Computed values

ZnTeO4 [P4/m] by r2SCAN meta-GGA => volume per atom 14.0 Å^3/atom